gas-phase reaction cyclo[CH2CHCHCH2CHCHCHCH] → cyclo[CHCHCHCHCHCHCHCH] + H2
functional: r²SCAN+rVV10//PBE0-D3(BJ)
remark: not checked against measurements
298 K enthalpy of reaction: 94.6 kJ/mol

Si<sub>4</sub>O<sub>5</sub>N<sub>2</sub> layer on Si(001), Si dangling bond (backed by three Si, a model of the Pb1 centre) with added OH near the interface, located in Si, interface 2 at a distance of 1.1 Å
functional: r2SCAN
remark: one site in one model; the site was built around H, so may be tight; a lower structure may be missing; not checked against measurements
passivation reaction energy (negative if exothermic) exchanging atoms with O2 molecules and H2 molecules (Fermi level at mid-gap of Si): -3.77 eV
ΔE<sub>pass</sub> (from H<sub>2</sub>O, 1/2 H<sub>2</sub> released, E<sub>F</sub> at Si midgap, negative if exothermic): -1.29 eV

an isolated pair of neutral P and Tl atoms, lowest electronic state found, relative to the separate atoms
functional: scalar-relativistic Hartree-Fock
remark: not checked against measurements; lacks spin-orbit coupling, which matters here
interaction energy ΔE<sub>int</sub> at 1 Å: 143.3 eV
interaction energy ΔE<sub>int</sub> at 1.1 Å: 92.50 eV
interaction energy ΔE<sub>int</sub> at 1.2 Å: 60.96 eV
interaction energy ΔE<sub>int</sub> at 1.3 Å: 40.75 eV
interaction energy ΔE<sub>int</sub> at 1.4 Å: 27.42 eV
interaction energy ΔE<sub>int</sub> at 1.5 Å: 18.51 eV

gas-phase reaction SiH2Me2 + HF → SiHMe2F + H2
functional: r²SCAN-D4//PBE0-D3(BJ)
remark: not checked against measurements; the barrier from the reactants' complex may be much higher
ΔH‡ (298 K), one step, relative to separated reactants: 95.6 kJ/mol

B-ditantalum pentoxide, silver interstitial defect, chemical potentials referenced to the elemental phases
functional: r²SCAN with HSE06 band edges
remark: a lower state may be missing; not checked against measurements
formation energy with the Fermi level at midgap: 1.60 eV
defect charge state q (E<sub>F</sub> at midgap): 1 e

gallium monophosphide, substitutional boron on the phosphorus site, defect charge -2, concentration 1e20 cm⁻³, carrier-phonon scattering not included
functional: HSE06 (partly with r²SCAN force constants) + T-matrix and Boltzmann transport
remark: the same calculation in r2SCAN missed its lab check on dopants that give free carriers; the defect's scattering is probably a little low
lattice contribution to the thermal conductivity at 200 K: 136 W m⁻¹ K⁻¹
lattice contribution to the thermal conductivity at 400 K: 64.7 W m⁻¹ K⁻¹
lattice contribution to the thermal conductivity at 600 K: 41.3 W m⁻¹ K⁻¹

amorphous HfO2 with 6.7 OH per nm², acetylacetone (enol) adsorbed, 1.19 nm² cell, gas at 10 Pa
functional: transition-state theory on ωB97M-V//r²SCAN+rVV10
remark: not checked against measurements; one patch of a glass that a learned potential made
log10 θ<sub>eq</sub> of the intact molecule at 250 °C, neglecting reactions: -0.4

gas-phase dissociative ionization e⁻ + GaEt → Ga⁺ + C2H5 + 2 e⁻
functional: PBE0-D3(BJ)//ωB97X-D3(BJ)
remark: not checked against measurements
thermodynamic energy threshold E<sub>thr</sub> at 0 K: 8.36 eV

a-Ga-Zn-O (cation ratio Ga:Zn = 1:5), O atom (neighbours Zn at 1.95 Å (which has 4 O), Zn at 1.95 Å (4 O), Ga at 2.08 Å (4 O), Zn at 2.11 Å (5 O); 3.87 Å from the defect) at an O vacancy holding one H (charge -1; as H on metal; the missing O was bonded to 1 Ga and 3 Zn; nearest metals Zn at 1.4 Å, Zn at 1.9 Å, Zn at 2.0 Å, Ga at 2.3 Å and Zn at 3.3 Å)
functional: r2SCAN
remark: not checked against measurements; a learned potential made the glass; it may ionize in a larger cell; metals trap two of the electrons, and in HSE06 such forms are almost never as stable as charge +1; without the cell's charged background, about 0.2 eV higher per unit of positive charge; with the core hole its sign may differ
O 1s BE shift (initial state only) vs. mean O BE of the defect-free film: -0.73 eV
initial-state oxygen 1s core-electron binding energy minus that of the same atom without the defect: -0.99 eV

the gas-phase reaction CdH2 → Cd + H2
functional: transition-state theory on ωB97M-V
remark: not checked against measurements; spin-contaminated
log10 of the high-pressure-limit rate constant in s⁻¹ at 200 °C: -20.3
log10 of the high-pressure-limit rate constant in s⁻¹ at 300 °C: -14.2
log10 of the high-pressure-limit rate constant in s⁻¹ at 400 °C: -9.9

single neon atom on a pristine suspended single-layer 1H-MoS<sub>2</sub> membrane
functional: HSE06-D3(BJ) on r²SCAN+rVV10 geometries
remark: r2SCAN+rVV10 missed its lab check on the few such cases measured
E<sub>ads</sub> (physisorption, negative = bound): -0.047 eV
energy at the minimum within the aperture relative to the separated gas and sheet: 8.51 eV

an adlayer of atomic Cl on Pt(111), 1.29 nm² cell
functional: harmonic free energies on r²SCAN+rVV10//rev-vdW-DF2
remark: rough, and ignores reactions
equilibrium coverage at 200 °C and 10 Pa Cl<sub>2</sub>: 9.3 per nm²
equilibrium coverage at 300 °C and 10 Pa Cl<sub>2</sub>: 7.8 per nm²
equilibrium coverage at 400 °C and 10 Pa Cl<sub>2</sub>: 7.8 per nm²

iridium (100) surface, bare before adsorption, with 20.4 × 10¹⁴ H atoms/cm² adsorbed, reaction H(g) → H(surface), periodic surface cell, 1.18 nm² in area
functional: rev-vdW-DF2//r²SCAN+rVV10
remark: r2SCAN+rVV10 missed its lab check
average reaction energy from zero to this coverage: -2.99 eV

antipolar orthorhombic (Pbca) Hf0.5Zr0.5O2 with Al on 12.5% of the cation sites, Ge on 6.25% of the cation sites and compensating vacancies on 3.12% of the O sites, stress-free, one quasi-random Hf13Zr13Al4Ge2O62 cell
functional: r²SCAN+rVV10
remark: not checked against measurements; the polar phase is strongly distorted
total energy difference with respect to the polar Pca2_1 polymorph: 2.9 meV per formula unit

beta-gallium sesquioxide, substitutional iron on the gallium site, charge +1, spin 2, on the Ga site with 6 O at a mean 2.00 Å, about C1 symmetry, nucleus: O with 3 Ga at 1.86 to 2.04 Å and 1 Fe at 2.16 Å, 2.16 Å from the atom with the most spin
functional: HSE06
remark: the ground state is unsure
p-orbital spin population in the atom's PAW sphere: 0.071 electrons

P substituting for Sc at the Σ5 (310)[001] symmetric tilt grain boundary in L12 Al3Sc, substituting for Sc 2.4 Å from the boundary plane, one solute atom per 1.06 nm²
functional: r2SCAN
remark: not checked against measurements; the solute relaxes over 1 Å off that site
E<sub>seg</sub> vs. substitutional solute in bulk Al<sub>3</sub>Sc (E<sub>seg</sub> < 0: segregation favored): -1.59 eV

gas-phase DEA pathway of BH(OH) with BH⁻ as the ionic fragment and OH as the neutral fragment
functional: CCSD(T)//ωB97X-D3(BJ)
remark: not checked against measurements
thermodynamic energy threshold E<sub>thr</sub> at 0 K: 5.34 eV

reaction Ti(N(CH3)2)* + H* → Ti* + HN(CH3)2* on Si-terminated C49-TiSi2(021) (axes a < c < b)
functional: harmonic transition-state theory on RPBE//rev-vdW-DF2
log10 of the forward rate constant in s⁻¹ at 200 °C, per site at unit coverages: -12.1
log10 of the forward rate constant in s⁻¹ at 300 °C, per site at unit coverages: -7.9
log10 of the forward rate constant in s⁻¹ at 400 °C, per site at unit coverages: -5.0
lg(k<sub>rev</sub>/s⁻¹) at 300 °C, site-normalised, unit coverages: 1.5

a-InGaZnO<sub>4</sub>, In atom (bonded to 5 O; to 6 O without the defect; 2.20 Å from the defect) at an O vacancy (charge +2; the missing O was bonded to 1 In and 3 Zn; nearest metals Zn at 2.2 Å, In at 2.2 Å, Zn at 2.4 Å, Zn at 2.5 Å and Zn at 3.3 Å)
functional: r2SCAN
remark: such values missed their lab check, which had only other elements; a learned potential made the glass; the sign means little, as η is near 1
quadrupole coupling constant C_Q of ¹¹⁵In: 146 MHz
asymmetry parameter of the nuclear quadrupole interaction: 0.90

Mo(N(CH3)2)4 adsorbed on Si-terminated hexagonal MoSi2(10-11)
functional: rev-vdW-DF2
d(Mo_ads–Si_surf), shortest: 2.56 Å
d(N_ads–Si_surf), shortest: 1.83 Å
longest molybdenum-nitrogen bond length in the adsorbate: 2.42 Å
longest carbon-nitrogen bond length in the adsorbate: 1.49 Å

copper (No. 225), cleavage along a (111) plane doped with Si at Cu sites, silicon sheet concentration 4.52/nm², equivalent to 1 in every 4 primitive planar cells, neutral supercell, split at an interlayer distance of 2.06 Å
functional: r²SCAN+rVV10 on r²SCAN geometries
remark: not checked against measurements
change in work of separation per Si solute atom vs. the undoped crystal, without surface relaxation: -0.50 eV
maximum traction under rigid separation (estimated at the r2SCAN peak-traction opening): 22.5 GPa
relative change in peak traction compared with the pure crystal, estimated at the r2SCAN peak opening: -6.5 %

P-doped amorphous SiO2 (PSG) with eight Si atoms for every P atom (simulation cell Si<sub>32</sub>P<sub>4</sub>O<sub>74</sub>), one HF molecule, deepest energy well in a single cell, centered 2.23 Å from the closest atom of the undisturbed matrix, with a closest contact of 1.48 Å between H and O
functional: rev-vdW-DF2 on r²SCAN+rVV10 geometries
remark: not checked against measurements; the glass is a bond-switching model
E(host + dissolved gas) − E(host) − E(free gas): -0.55 eV

gas-phase dissociation BMe2(iPr) → BMe2 + iPr
functional: CCSD(T)//ωB97X-D3(BJ)
remark: not checked against measurements
bond dissociation energy (BDE) at 0 K: 4.11 eV

amorphous SiO<sub>2</sub> surface bearing 4.1 OH groups per nm², reaction O-H* + Ru(EtCp)(dmpd) → O-Ru(EtCp)* + Hdmpd (Ru(EtCp)(dmpd) = (2,4-dimethylpentadienyl)(ethylcyclopentadienyl)ruthenium) at a full inhibitor layer of (dimethylamino)trimethylsilane (bound by SiMe3(NMe2) + H* → SiC3H9* + C2H7N; 2.8 per nm²), less one molecule per cell,, 1.45 nm² of surface per supercell
functional: r²SCAN+rVV10
remark: not checked against measurements; one patch of a glass that a learned potential made; the slab has a lower form; the top may be a constrained point on the way into the layer
transition-state energy referenced to the reactants at infinite separation: 0.99 eV
shift of the transition-state energy by the inhibitor, inhibited less uninhibited surface, each at its best site: 1.55 eV